We ran ωB97X-D3(BJ) on gaseous RhOF2⁺ (singlet, cation of: difluorooxorhodium) (remark: a ground state's spin is unsure) and found that its net Hirshfeld charge on the Rh atom is 1.14 e, its net Hirshfeld charge on the O atom is 0.07 e and its Hirshfeld atomic charge of each F is -0.10 e.
We ran harmonic transition-state theory on RPBE//rev-vdW-DF2 on H loss from cyclo[CCCH2CH2CCHCH2CH2]* to the surface, giving cyclo[CCCH2CH2CCCH2CH2]* + H*, on Ir(211) (remark: a much lower path may exist) and found that its log10 of the forward rate constant in s⁻¹ at 200 °C is 0.0, its log10 of the forward rate constant in s⁻¹ at 300 °C is 2.5, its log10 of the forward rate constant in s⁻¹ at 400 °C is 4.2 and its log10 of the reverse rate constant in s⁻¹ at 300 °C, per site at unit coverages is 6.7.
We ran r2SCAN ΔSCF on Si on Ge's site next to a vacancy of O in rutile GeO2 [P42/mnm] (charge +2, atom: O with 1 Si at 1.65 Å and 2 Ge at 1.89 Å, 1.7 Å from the defect) (remark: such values missed their lab check) and found that its O 1s BE shift vs. pristine crystal is 1.41 eV, its O 1s initial-state CLS vs. defect-free bulk is 1.01 eV and its final-state term of the O 1s CLS (referenced to the defect-free bulk) is 0.40 eV.
We ran r2SCAN+rVV10//rev-vdW-DF2 on B adlayer on the Co(0001) surface (0.85 nm² cell) (remark: not checked against measurements; its magnetic state may differ from rev-vdW-DF2's; may be far too high, as forms that rebuild the surface were set aside) and found that its E_f per adsorbate at 9.4 nm⁻² (average, referenced to BH3(g) and H2(g)) is -1.07 eV.
When the reaction Hf(NMe2)4 → C8H23HfN4* + H* (by C-H scission; Hf(NMe2)4 = tetrakis(dimethylamido)hafnium) at a full inhibitor layer of bis(dimethylamino)dimethylsilane (bound by SiMe2(NMe2)2 → SiC4H12N* + C2H6N*; 1.3 per nm²) on bare tungsten(110) (1.48 nm² cell) is calculated with r2SCAN+rVV10 (remark: not checked against measurements; the inhibitors move aside, over an unknown barrier), the E(adsorbed products) − E(separated reactants) is 0.21 eV.
We ran r2SCAN+rVV10 on the reaction SiHCl3(g) + H* → SiHCl2* + HCl(g) (exchange with a surface group; the two bonds swap partners) at a surface Si atom that is rebonded to a step on H-covered Si(001)-2×1 with rebonded SB steps (4.73 nm² cell) (remark: not checked against measurements) and found that its adsorption energy prior to reaction, negative for binding is -0.33 eV, its overall reaction energy, from separated reactants to separated products is 0.54 eV, its ΔE_rxn from the separated reactants to the adsorbed products, prior to desorption is 0.34 eV and its E_des of the gaseous product is 0.20 eV.
We ran HSE06 on r2SCAN+rVV10 geometries on polar orthorhombic (Pca21) ZrO2 with Y on 12.5% of the cation sites and Mo on 6.25% of the cation sites (stress-free, one quasi-random Zr26Y4Mo2O64 cell, uniform polarization reversal with the polar and spacer layers swapping roles) and found that its theoretical band-gap energy (at the transition state) is 3.21 eV.
We ran PBEsol on a Ni-site vacancy (VNi) in NiSi2 [Fm-3m, cubic] (remark: the same calculation in r2SCAN missed its lab check on diffusion in compounds) and found that its barrier height for migration is 2.17 eV.
We ran r2SCAN + Boltzmann transport with a constant relaxation time on YHg [Pm-3m] (r2SCAN structure) (remark: this method missed its lab check on Hall coefficients for a constant mean free path; the mean Hall coefficient's sign depends on the scattering that is assumed) and found that its ordinary R_H (295 K, B → 0) is -0.728 ×10⁻¹⁰ m³/C.
We ran HSE06 on diffusion of interstitial Ga in C [Fd-3m, cubic] (path: the lowest for long-range travel along one line, charge +1) (remark: a rival form or path lies close; the same calculation in r2SCAN missed its lab check) and found that its pressure derivative of the migration barrier, dE_m/dP is -1.6 Å3, its strain derivative of the migration barrier for biaxial strain in the (001) plane (tensile positive), minimum over orientations is 10 meV/%, its strain derivative of the migration barrier for biaxial strain in the (001) plane (tensile positive), maximum over orientations is 117 meV/%, its lower limit over orientations of the slope of hopping barrier versus tensile strain, uniaxial loading along [110] is -330 meV/% and its largest (most positive) strain coefficient of the migration energy among orientations, under uniaxial tension along [110] is 340 meV/%.
When the reaction O-SiMe3* + NH3 → O-H* + SiMe3(NH2) (inhibitor's displacement; following O-H* + SiMe3(NMe2) → O-SiMe3* + HNMe2; the grafted Si is bonded to one O of the surface) on silanol-terminated SiO2(101) in the α-cristobalite structure, α_OH = 4.9 OH/nm² (single silanols only) (1.63 nm² cell) is calculated with r2SCAN+rVV10, the Bader charge of the reacting O atom at the transition state is -1.61 e, the Bader charge of the reacting Si atom at the transition state is 2.98 e, the Bader charge of the reacting N atom at the transition state is -1.30 e and the Bader charge of the reacting H atom at the transition state is 0.47 e.
We ran r2SCAN on an O atom (bonded to 1 In, 1 Ga and 1 Zn at 1.82 to 2.08 Å) in non-crystalline In–Ga–Zn oxide with [In]:[Ga]:[Zn] = 1:3:6 (defect-free, quenched sample 2) (remark: such values missed their lab check; a learned potential made the glass) and found that its oxygen-17 quadrupolar coupling C_Q is 5.27 MHz and its quadrupolar asymmetry is 0.42.
When the gas-phase dissociative electron attachment e⁻ + Ru(cod)(CO)3 → Ru(CO)3⁻ + cod (cod: 1,5-cyclooctadiene) is calculated with B2GP-PLYP-D3(BJ)//ωB97X-D3(BJ) (remark: not checked against measurements), the thermochemical reaction threshold ΔE(0 K) is 0.75 eV.
When N2(ads) → 2 N(ads) on Rh(111) with 11.9 preadsorbed F atoms per nm² (1.01 nm² cell) is calculated with RPBE//rev-vdW-DF2 (remark: the layer rearranges into a higher form than its reference, and a lower one may exist; the reactant is unbound in this method, so this means little), the activation energy from the adsorbed reactant is 5.21 eV.
We ran RPBE//r2SCAN+rVV10 on the removal of one surface atom as Ni(g) on S-covered NiAl(110) at a coverage of 1.1 S atoms/nm², starting from the clean surface (0.92 nm² cell) (remark: not checked against measurements; an upper bound) and found that its E_rem, lowest value among the sites found, any ligands sourced from the surface is 4.98 eV.
We ran r2SCAN+rVV10 on the reaction O-H* + Ru(tmm)(CO)3 → O-Ru(CO)3(tmm·H)* (Ru(tmm)(CO)3 = tricarbonyl(trimethylenemethane)ruthenium) at a full inhibitor layer of (dimethylamino)trimethylsilane (bound by SiMe3(NMe2) + H* → SiC3H9* + C2H7N; 3.4 per nm²), less one molecule per cell, on a-TiO2 with a surface OH coverage of 4.1 per nm² (1.46 nm² cell) (remark: one patch of a glass that a learned potential made) and found that its reacting H-C distance at the transition state is 1.53 Å, its reacting Ru-O distance at the transition state is 2.21 Å, its reacting O-H distance at the transition state is 1.11 Å and its reacting Ru-C distance at the transition state is 3.36 Å.
When the gas-phase reaction N2H4 → NH2NH + H is calculated with PBE0-D3(BJ) (remark: not checked against measurements), the reaction enthalpy Δ_rH at T = 298 K is 324.6 kJ/mol and the entropy change of the reaction at 298 K and 1 bar is 122 J/(mol K).
We ran transition-state theory on ωB97M-V//r2SCAN+rVV10 on the reaction O-H* + Ru(EtCp)2 → O-Ru(EtCp)* + EtCpH (Ru(EtCp)2 = bis(ethylcyclopentadienyl)ruthenium) at a full inhibitor layer of aniline (bound by aniline + OH* → C6H6N* + H2O; 3.9 per nm²), less one molecule per cell, on a-Ta2O5 with a surface OH coverage of 4.7 per nm² (1.27 nm² cell, gas at 10 Pa) (remark: not checked against measurements; one patch of a glass that a learned potential made; the slab has a lower form; with estimated vibrations) and found that its Arrhenius-form activation energy for release of the gaseous product from the surface at 250 °C is 1.76 eV and its log10 k_des (k_des in s⁻¹) for the gaseous product at 250 °C is 2.6.
When diffusion of interstitial Cr in ordered Hf0.5Zr0.5O2 [Pc, monoclinic] (an ordered alloy, path: the lowest for long-range travel along one line, charge +3) is calculated with HSE06 (remark: a rival form or path lies close; the supercell may bias an open shell's anisotropy; not checked against measurements), the lowest principal value of the migration dipole tensor, P_saddle − ⟨P_ground⟩ with the ground state averaged over its orientations (positive when it dilates the lattice) is -12.5 eV, the middle eigenvalue of ΔP = P_saddle − ⟨P_ground state⟩, with ⟨ ⟩ the average over orientations (positive for lattice expansion) is -9.8 eV and the highest principal value of the activation elastic dipole tensor (saddle point minus orientation-averaged ground state, positive for expansion) is 9.1 eV.
When the reaction Zn(C2H5)* + F* + C2H6(g) → Zn(C2H5)2* + HF(g) at a top Zn atom (originally bonded to 5 F) on ZnF2 surface with (110) orientation (1.65 nm² cell) is calculated with RPBE//r2SCAN+rVV10 (remark: not checked against measurements; a state may be metastable), the reaction energy for uptake of the ligand is 2.00 eV.
When a free pair of neutral silicon and argon atoms (lowest electronic state found, head-on collision, by centre-of-mass energy) is calculated with scalar-relativistic LDA (remark: not checked against measurements), the classical turning point at 1 eV is 1.972 Å, the classical turning point at 3 eV is 1.751 Å, the classical turning point at 10 eV is 1.479 Å, the classical turning point at 30 eV is 1.226 Å, the classical turning point at 100 eV is 0.935 Å and the classical turning point at 300 eV is 0.648 Å.
When a dangling bond on an As atom bonded to two Ga and one Al, close to the interface of As-terminated GaAs(001) with Al2O3 (1.0 Å into the GaAs from interface 2, the lower As-terminated (001) face of GaAs against Al2O3, total charge 0, reaction: As• + H2 → As-H + H) is calculated with LC-ωPBE (remark: one path at one site in one model; the released atom ends up bonded, not free; not checked against measurements), the energy of the initial state relative to the neutral passivated site alone and a free H atom is -1.30 eV and the energy of the transition state relative to the neutral passivated site alone and a free H atom is -0.49 eV.
We ran r2SCAN on an O atom (bonded to 2 Ga and 1 Zn; to 1 In and 2 Ga without the defect; 1.95 Å from the defect) at an O vacancy (charge +2; the missing O was bonded to 2 Ga and 1 Zn; nearest metals Zn at 1.7 Å, Ga at 2.6 Å, Ga at 2.8 Å, Ga at 3.6 Å and Ga at 3.7 Å) in reduced-density amorphous InGaZnO4 (ρ = 5.24 g cm⁻³) (remark: not checked against measurements; a learned potential made the glass; includes a lasting rearrangement of the glass; without the cell's charged background, about 0.2 eV higher per unit of positive charge; with the core hole its sign may differ) and found that its initial-state O 1s core-level binding energy shift relative to the O average in the defect-free film is 0.51 eV and its O 1s BE shift (initial state only, same atom, defective minus pristine) is 0.47 eV.
We ran ωB97M-V//ωB97X-D3(BJ) on the gas-phase ion-pair dissociation e⁻ + AlClI → AlCl⁺ + I⁻ + e⁻ (remark: not checked against measurements) and found that its thermochemical reaction threshold ΔE(0 K) is 7.70 eV.
We ran r2SCAN on Si3Ge (P-4m2) doped with arsenic to 7.5×10²⁰ cm⁻³ (6.25% of the germanium sites) (ordered alloy, periodic array of neutral dopants, at the undoped r2SCAN lattice) (remark: the same calculation in HSE06 missed its lab check) and found that its relative SOC correction to m_opt for the undoped host with rigid bands at the same electron concentration n is 0.0 %.
When a Cl atom (bonded to Si) of intact adsorbed SiCl4 on bare (0001)-oriented β-Si3N4 surface (coverage 0.67 per nm²) is calculated with r2SCAN ΔSCF on r2SCAN+rVV10 geometries (remark: its lab check passed, but had no case like this; the surface is metastable, as it has a lower form; at best metastable, as a reacted form is lower; less sure, as electrons probably drifted into a level that the hole pulls down), the Cl 2p3/2 core ionization energy (relative to the vacuum level of the surface with no adsorbate, calibrated using one experimental peak) is 205.84 eV.
We ran r2SCAN on an In atom (bonded to 5 O; 3.84 Å from the defect) at an O vacancy (charge 0; the missing O was bonded to 2 In and 2 Zn; nearest metals In at 1.7 Å, Zn at 2.3 Å, In at 2.5 Å, Zn at 2.6 Å and Zn at 3.1 Å) in indium zinc oxide (amorphous, 1 In per 3 Zn) (remark: such values missed their lab check, which had only other elements; a learned potential made the glass; it may ionize in a larger cell; includes a lasting rearrangement of the glass) and found that its C_Q(¹¹⁵In) is 230 MHz and its quadrupolar asymmetry is 0.71.
When an O atom (neighbours Zn at 1.95 Å (which has 4 O), In at 2.11 Å (5 O), In at 2.18 Å (5 O), Zn at 2.21 Å (5 O); 2.82 Å from the defect) at an O vacancy (charge +2; the missing O was bonded to 1 In and 3 Zn; nearest metals Zn at 2.4 Å, Zn at 2.4 Å, Zn at 2.4 Å, In at 2.6 Å and Zn at 3.1 Å) in non-crystalline In–Ga–Zn oxide with [In]:[Ga]:[Zn] = 1:1:4 is calculated with LAK on r2SCAN geometries (remark: such values missed their lab check; a learned potential made the glass; includes a lasting rearrangement of the glass), the oxygen-17 quadrupolar coupling C_Q is -3.62 MHz and the quadrupolar asymmetry is 0.27.
When N substituting for O, with H added, near the a-HfO2/a-InGaZn4O7 interface (2.7 Å into the amorphous InGaZn4O7 from interface 1) is calculated with HSE06 (remark: one site in one model), the total spin magnetic moment (q = 0) is 0.00 Bohr magnetons.
When OH adsorbed on a bare InP(110) slab (coverage 0.68 per nm², intact) is calculated with r2SCAN+rVV10, the adsorbate charge state from Bader charge analysis (net charge, electron gain negative) is -0.69 e, the E_vac(after adsorption) − E_vac(before adsorption) is -0.02 eV and the absolute Hirshfeld spin moment of the adsorbate is 0.00 Bohr magnetons.
We ran PBEsol on NNb [Fm-3m, cubic] (in tension along [111], other stresses relaxed) (remark: in r2SCAN the structure is unstable, or nearly so, even before it's strained) and found that its Cauchy stress at 12.5% tensile strain is 21.7 GPa, its Cauchy stress at 15% tensile strain is 26.7 GPa, its Cauchy stress at 17.5% tensile strain is 33.5 GPa, its Cauchy stress at 20% tensile strain is 41.2 GPa, its Cauchy stress at 22.5% tensile strain is 49.2 GPa and its Cauchy stress at 25% tensile strain is 57.3 GPa.
We ran r2SCAN+rVV10//rev-vdW-DF2 on the reaction Ti(N(CH3)2)2(CH3)Cl* → Ti(N(CH3)2)2Cl* + CH3* on Al-terminated Al3Ti(110) (remark: the same calculation in rev-vdW-DF2 missed its lab check) and found that its activation energy from the adsorbed reactant is 0.55 eV.